Q: What does r2SCAN give for chalcopyrite Ga$_2$SbAs?
A: The E$_g$^dir (r2SCAN starting bands) is 0.70 eV.
In the lab, GaAs0.5Sb0.5 (alloy, F-43m) shows a band gap of 0.81 eV.

Q: What does r2SCAN give for Cs$_4$NaPbNS$_3$ (space group P$\bar{1}$, No. 2)?
A: The calculated band gap E$_g$ is 0.76 eV.

Q: What does r²SCAN+rVV10 give for NbCo$_3$P$_2$ (space group I4/mmm, No. 139)?
A: The mean atomic volume is 11.9 Å³/atom.

Q: What does r²SCAN+U fit to orders, Monte Carlo give for Cr$_2$V$_2$O$_7$ (space group P$\bar{1}$, No. 2)?
A: The T$_C$ from J$_{ij}$ fitted to energies of spin configurations is 142 K.